Formula  Symmetry  Theory  Softest optical mode frequency at q = 0 (negative if unstable) [cm⁻¹]
PRh4Si  R-3m  PET-OMat-S (machine-learned potential)  140.3